PBE gives YAgIn(110) surface (I4mm, #107) (d_slab = 4.9 Å) a mean distance to the nearest neighbour of 2.989 Å, a distance between the film's outermost nuclei of 2.538 Å and a shortest distance between two atoms of 2.941 Å.
PBEsol gives MgCd3S2Te2(11-20) surface (R3m, #160) (d_slab = 6.5 Å) a mean distance to the nearest neighbour of 2.563 Å, a distance between the film's outermost nuclei of 5.094 Å and a shortest distance between two atoms of 2.374 Å.
r2SCAN+D3(BJ) gives a sheet of Sn3S2Se4 (R3) (2 layers) a mean distance to the nearest neighbour of 2.638 Å, a height between the outermost atoms of 9.351 Å and a mean spacing of the layers of 6.166 Å.
PBE predicts that hexagonal GST124(10-11) surface (R-3m, #166) (d_slab = 7.5 Å) has a mean distance to the nearest neighbour of 2.838 Å, a distance between the film's outermost nuclei of 8.101 Å and a shortest distance between two atoms of 2.741 Å.
PBE predicts that the (110) surface of LiCa2Mg (Fm-3m) (5.6 Å film) has a mean distance to the nearest neighbour of 3.263 Å, a distance between the film's outermost nuclei of 2.719 Å and a shortest distance between two atoms of 3.255 Å.
PBEsol gives NiFe(10-10) surface (R-3m, #166) (d_slab = 3.6 Å) a mean distance to the nearest neighbour of 2.379 Å, a distance between the film's outermost nuclei of 2.673 Å and a shortest distance between two atoms of 2.370 Å.
PBE predicts that rock-salt lead(II) selenide(001) surface (Fm-3m, #225) (d_slab = 15.5 Å) has a mean distance to the nearest neighbour of 2.978 Å, a distance between the film's outermost nuclei of 12.32 Å and a shortest distance between two atoms of 2.923 Å.
PBEsol predicts that Cd4HgTe5(100) surface (I-4, #82) (d_slab = 5.1 Å) has a mean distance to the nearest neighbour of 2.704 Å, a distance between the film's outermost nuclei of 4.328 Å and a shortest distance between two atoms of 2.655 Å.
PBEsol predicts that InScO3(100) surface (C2/m, #12) (d_slab = 11.5 Å) has a mean distance to the nearest neighbour of 2.048 Å, a distance between the film's outermost nuclei of 10.01 Å and a shortest distance between two atoms of 1.981 Å.
PBEsol predicts that Li2AgSn2(001) surface (I41/amd, #141) (d_slab = 14.9 Å) has a mean distance to the nearest neighbour of 2.728 Å, a distance between the film's outermost nuclei of 13.08 Å and a shortest distance between two atoms of 2.693 Å.
PBE gives the (111) surface of Au (Im-3m) (8.6 Å film) a mean distance to the nearest neighbour of 2.766 Å, a distance between the film's outermost nuclei of 6.973 Å and a shortest distance between two atoms of 2.737 Å.
PBEsol predicts that In5PAs3Sb(11-20) surface (R3m, #160) (d_slab = 6.5 Å) has a mean distance to the nearest neighbour of 2.624 Å, a distance between the film's outermost nuclei of 5.262 Å and a shortest distance between two atoms of 2.517 Å.